Computed values

crystal & symmetry & functional & remark & formation energy [eV/atom] \\
\hline
tetragonal IrPt2NiGe2 & P-4m2, No. 115 & DFT (r2SCAN) & doubtful: it includes the strain energy of another functional's geometry & -0.30 \\
TaW5CN5 & P3m1 & PET-OMAD-S (machine-learned potential) & - & -0.16 \\
K4AgAlSn2 & C2/m & revPBE & - & -0.19 \\
tetragonal LiSc & P4mm, No. 99 & DFT-PBEsol & - & 0.12 \\